| compound | case | method | remark | result |
|---|---|---|---|---|
| β-Si3N4(0001) with 6.0 NH2 and 6.0 NH per nm² | etch step (*N)2SiF2 + HCl(g) → (*N)SiClF2 + *NH (HCl breaking the Si-N back bond; once the site has reacted with 1 HF; the site also has a dative bond to *NH2), 1.50 nm² cell | RPBE//r²SCAN+rVV10 | not checked against measurements; a proton is already shared or passed in the adsorbed state | adsorption energy before reaction (negative if bound) -0.55 eV |
| diamond(001)-2×1, otherwise covered with H | reaction H(g) + SiH3* → SiH2* + H2(g) (abstraction by a radical) at a surface C atom, a neighbouring C bears H, 1.01 nm² cell | RPBE//r²SCAN+rVV10 | not checked against measurements | adsorption energy before reaction (negative if bound) 0.06 eV; reaction energy (from the separated reactants to the separated products) -0.77 eV; reaction energy (from the separated reactants to the adsorbed products, before desorption) -0.75 eV; desorption energy of the gaseous product -0.02 eV |